{"formula": "ordered Ru2Ge0.5Si0.5", "sg": "#174", "xc": "PBEsol", "remark": "doubtful: it includes the strain energy of another functional's geometry", "formation energy [eV per atom]": -0.12}
{"formula": "MnCoAl2", "sg": "#123", "xc": "rVV10", "remark": "doubtful: it includes the strain energy of another functional's geometry", "formation energy [eV per atom]": -0.41}
{"formula": "Sc3GaO6", "sg": "#146", "xc": "PW91", "remark": "doubtful: it includes the strain energy of another functional's geometry", "formation energy [eV per atom]": -3.13}
{"formula": "In3Bi", "sg": "#225", "xc": "PET-MAD-S 1.6 (machine-learned potential)", "formation energy [eV per atom]": 0.05}
{"formula": "rutile (TiO2)", "xc": "rSCAN", "formation energy [eV per atom]": -3.31, "observed": "formation enthalpy = -945 kJ/mol (rutile, 298 K)"}
{"formula": "GaAlAsSb", "sg": "#160", "xc": "LDA", "formation energy [eV per atom]": -0.28}
{"formula": "SnCd2Se2Te", "sg": "#164", "xc": "PBE", "formation energy [eV per atom]": -0.41}
{"formula": "Ru3Cu2NiAl6", "sg": "#65", "xc": "r2SCAN", "formation energy [eV per atom]": -0.64}
{"formula": "TiCoCuSb", "sg": "I41/amd", "xc": "PBE", "formation energy [eV per atom]": -0.12}
{"formula": "GePb3", "sg": "#115", "xc": "PBE", "formation energy [eV per atom]": 0.28}
{"formula": "HfTiN2", "sg": "P3m1", "xc": "PBE", "remark": "doubtful: it includes the strain energy of another functional's geometry", "formation energy [eV per atom]": -1.81}
{"formula": "Pt2SSe3", "sg": "P-1", "xc": "SevenNet-0 (machine-learned potential)", "remark": "doubtful: it includes the strain energy of another functional's geometry", "formation energy [eV per atom]": -0.34}
{"formula": "Ta2IrAl", "sg": "Pmmm", "xc": "r2SCAN", "remark": "doubtful: it includes the strain energy of another functional's geometry", "formation energy [eV per atom]": -0.49}
{"formula": "ZrSn2PtS8", "sg": "#12", "xc": "r2SCAN", "formation energy [eV per atom]": -0.76}
{"formula": "HfWC2", "sg": "#123", "xc": "PET-MAD-S 1.6 (machine-learned potential)", "formation energy [eV per atom]": -0.46}
{"formula": "Zn7S6Se", "sg": "#44", "xc": "PET-OMat-S (machine-learned potential)", "formation energy [eV per atom]": -0.80}
{"formula": "ordered HfS1.5Te0.5", "sg": "#156", "xc": "PBEsol", "remark": "doubtful: it includes the strain energy of another functional's geometry", "formation energy [eV per atom]": -1.20}
{"formula": "IrPtNi2Si4", "sg": "#6", "xc": "WC", "remark": "doubtful: it includes the strain energy of another functional's geometry", "formation energy [eV per atom]": -0.64}
{"formula": "MnFePtNi9", "sg": "Amm2", "xc": "PBEsol", "formation energy [eV per atom]": -0.06}
{"formula": "Y3Sc3FeSb2", "sg": "#38", "xc": "PBEsol", "formation energy [eV per atom]": -0.62}
{"formula": "TaPtSe2Te2", "sg": "#10", "xc": "r2SCAN+rVV10", "remark": "doubtful: it includes the strain energy of another functional's geometry", "formation energy [eV per atom]": -0.42}
{"formula": "Zn2In2O5", "sg": "#194", "xc": "SevenNet-0 (machine-learned potential)", "formation energy [eV per atom]": -1.48}
{"formula": "Na3NiSb2", "sg": "Ibam", "xc": "PBE", "formation energy [eV per atom]": -0.27}
{"formula": "ordered Ga0.5Al0.5As", "sg": "#123", "xc": "PET-OMat-S (machine-learned potential)", "formation energy [eV per atom]": -0.09}
{"formula": "V3InO6", "sg": "#146", "xc": "PBEsol", "formation energy [eV per atom]": -2.11}
{"formula": "InGa2PSb2", "sg": "#119", "xc": "LDA", "formation energy [eV per atom]": -0.13}
{"formula": "ordered Hf0.5Zr0.5N", "sg": "#123", "case": "P4/mmm configuration, 22% heteroatomic pairs", "xc": "PBEsol", "formation energy [eV per atom]": -1.97}
{"formula": "BiAlO3", "sg": "#74", "xc": "LAK", "remark": "doubtful: it includes the strain energy of another functional's geometry", "formation energy [eV per atom]": -2.25}
{"formula": "ordered Si0.5Ge0.5", "sg": "#194", "xc": "LDA", "formation energy [eV per atom]": 0.35}
{"formula": "AuGaSSe", "sg": "R3m", "xc": "MACE-MPA-0 (machine-learned potential)", "remark": "doubtful: it includes the strain energy of another functional's geometry", "formation energy [eV per atom]": -0.28}
{"formula": "ordered NiGe0.5Si0.5", "sg": "#26", "xc": "PBEsol", "formation energy [eV per atom]": -0.46}
{"formula": "Ca6HfO8", "sg": "#225", "xc": "PBE", "remark": "doubtful: it includes the strain energy of another functional's geometry", "formation energy [eV per atom]": -3.07}